Simulation summary

La3Mo2WN6 [C2/m] by SOGGA → formation enthalpy -1.2 eV/atom
Pd5Pt [C2/m], (100)-oriented surface, t_film = 6.7 Å by PBEsol → work function 5.5 eV
tetragonal rutile vanadium dioxide by PBEsol → density of states within about 0.4 eV of the Fermi energy 0.541 states/eV per atom, near-EF spin polarization 69.67 %, maximum local spin moment 0.862 Bohr magnetons
Cd5MgSe2Te4 [P3m1], neutral V(Cd) center (site 5 of 5), simulation box of 36 atoms by rev-vdW-DF2 (remark: doubtful: the moment doesn't fit the electron count, so bands are partly filled on this k-mesh) → calculated largest energy gap near the Fermi level 0.576 eV, calculated electronic gap between occupied and empty levels 0.000 eV
Hf2Sc2Zr [R-3m] by HISS → calculated band gap 0.0 eV
CrIr2Rh [P4/mmm], neutral Ir(Cr) center, relative to the pure elements, supercell of 32 atoms by MACE-MPA-0 (machine-learned potential) → E_form 1.0 eV
AsMo3P6SbW [Cm] by HSE12s → density of states within about 0.4 eV of the Fermi energy 0.135 states/eV per atom
HfSe6Te2Zr3 [P3m1], neutral Te(i) center, simulation box of 36 atoms by HSE06+D3(BJ) → density of states within about 0.4 eV of the Fermi energy 0.211 states/eV per atom
Cu2GeSe3TeZn [P1] by HSE03 (remark: doubtful: it includes the strain energy of another functional's geometry) → mixing enthalpy with respect to I-4 Cu2ZnGeTe4 and I-4 Cu2ZnGeSe4 12.12 meV atom⁻¹
Zr2NiAsP [P63/mmc] by HSE06 (remark: doubtful: it includes the strain energy of another functional's geometry) → formation enthalpy -1.3 eV/atom
HfAuAg [P4/nmm], (100) surface, 5.1 Å film by HISS+SOC (remark: doubtful: it includes the strain energy of another functional's geometry) → surface energy per unit area 1.7 J/m^2
Al3C3Lu [P63/mmc], neutral V(Lu) center, relative to the pure elements, supercell of 56 atoms by PBEsol+D3(BJ) (remark: doubtful: it includes the strain energy of another functional's geometry) → E_form 7.2 eV
barium azide (BaN6) [P21/m], Sr(Ba) center, 1/4 substitution by r2SCAN → cell parameter a 5.407 Å, cell length b 4.310 Å, unit cell dimension c 9.568 Å, doped-site bond distance d_avg, averaged over the 9 nearest neighbours 2.793 Å, relative change in volume per atom -3.218 %
AgPd2Sn [Fm-3m] by LDA → density of states within about 0.4 eV of the Fermi energy 0.380 states/eV per atom
AlCoFe4 [P4/mmm], (110)-oriented surface, t_film = 7.9 Å by HSE06 → net magnetization 2.3 Bohr magnetons per atom
Cu4Zn3 [R-3], Cd(Zn) center, 1/12 substitution by BEEF-vdW (remark: doubtful: it includes the strain energy of another functional's geometry) → ΔE_sub 0.5 eV
LaNi6Si4 [P-6m2] by PBEsol → density of states within about 0.4 eV of the Fermi energy 0.568 states/eV per atom
Mg8Pd2Sn3 [Cmmm], (100)-oriented surface, t_film = 13.0 Å by HSE06 (remark: doubtful: it includes the strain energy of another functional's geometry) → surface energy per unit area 0.5 J/m^2
HZO (HfZrO4) [Pmn21] by MACE-MPA-0 (machine-learned potential) → atomic volume 10 A^3/atom
wolframite-type FeMoO4 [P2/c], (001) surface, 4.9 Å film by r2SCAN → electron affinity χ 4.9 eV
AgAu3Hg4S4 [P-1] by r2SCAN → mass per unit volume 9.095 g/cm^3, mean nearest-neighbour distance 2.365 Å, cell parameter a 6.392 Å, cell length b 6.859 Å, unit cell dimension c 7.536 Å, mean separation ⟨d⟩ between gold and its 2 closest neighbors 2.310 Å
Au3Cu2In3Pd [P-62m], neutral V(In) center, relative to the pure elements, supercell of 27 atoms by PBEsol → E_form 0.9 eV
AgY5Zn2 [Fmmm], Ca(Y) center (15-fold site), 1/20 substitution by PBEsol → density of states within about 0.4 eV of the Fermi energy 1.134 states/eV per atom
marcasite-type ruthenium dinitride, (001)-oriented surface, t_film = 6.7 Å by WC → surface energy per unit area 1.9 J/m^2